* Fe₈GaO₁₆Zn₃ (space group Pm): r²SCAN+U shifted to the HSE06 gap long-wavelength refractive index 2.27, high-frequency relative permittivity 5.15, RI at 589 nm 2.32, long-wavelength Δn 0.100, optical birefringence at 589 nm 0.165, direct optical absorption onset E_onset at 1 μm⁻¹ 1.11 eV
* RbAgBr6 (space group P-1): HSE calculated E_g 2.1 eV
* TiPdCuAl (space group F-43m): HSE calculated E_g 0.0 eV
* HgI₆NpTl₂ (space group R3): r²SCAN+U ΔE_hull 115 meV atom⁻¹, calculated density 5.33 g/cm3
* antiperovskite Ho₃InN: r²SCAN n(Ho 5d) per atom summed over filled states 1.9, holmium 5d band centre (filled states only, Fermi level at zero) -2.48 eV, n(In 5s) per atom summed over filled states 1.1, indium 5s band centre (filled states only, Fermi level at zero) -6.15 eV, n(In 5p) per atom summed over filled states 2.5, indium 5p band centre (filled states only, Fermi level at zero) -1.97 eV
* Ba₃Ga₄In₂ (space group P3m1): r²SCAN magnetisation μ_0M 0.002 T, spin polarization of the density of states at the Fermi level 0.0 %
* Ta₂V₄W₅ (space group P1̄): r²SCAN imaginary part of the interband dielectric function at 3 eV 19, imaginary part of the interband dielectric function at 5 eV 19
* Cu(C₄H₄N₂)(SCN) (space group P2₁): r²SCAN+rVV10 pressure derivative of the band gap -33.0 meV/GPa, calculated bandgap volume deformation potential α_V 0.61 eV, calculated direct band gap deformation potential ∂E_g,dir/∂ln V 0.63 eV, incompressibility K 18.6 GPa
* Cl₁₂PtSc₇ (space group R3̄): HSE magnitude of the largest Sc magnetic moment within atomic spheres 0.60 Bohr magnetons
* In₆O₁₂Re (space group R3̄): r²SCAN shifted to the HSE06 gap calculated absorption edge offset above E_g 0.05 eV, direct optical absorption onset E_onset at 10 μm⁻¹ 3.84 eV, α_dir(589 nm) 3.8 per μm, ideal solar conversion efficiency of a 0.5 micron thick PV cell without phonon-assisted absorption 19.1 %
* As₂NbRh (space group Pnma): r²SCAN reflectivity at 450 nm 47 %, reflectivity at 550 nm 48 %, reflectivity at 633 nm 47 %, reflectivity at 650 nm 47 %
* V3O5F (space group Pc): HSE magnitude of the largest V magnetic moment within atomic spheres 1.49 Bohr magnetons
* BNaPt₃ (space group P6/mmm): r²SCAN optical absorption per unit volume of a small spherical particle in water between 400 and 700 nm 20 μm²/μm³, optical absorption per unit volume of a small spherical particle in water between 700 and 1350 nm 4.7 μm²/μm³
* TiW₃ (space group Immm): r²SCAN nearest-neighbour spacing d(W–W) 2.71 Å, Ti–W nearest-neighbor distance 2.73 Å
* As₂CaCuO₇ (space group P2₁/c): r²SCAN pressure derivative of the band gap 7.5 meV/GPa, calculated bandgap volume deformation potential α_V -0.60 eV, calculated direct band gap deformation potential ∂E_g,dir/∂ln V -0.48 eV, d ln M/d ln V 0.00, incompressibility K 80.4 GPa
* PdSr₂Zn₂ (space group C2/m): r²SCAN λ at the reflectance dip 600 nm, dip reflectance 58 %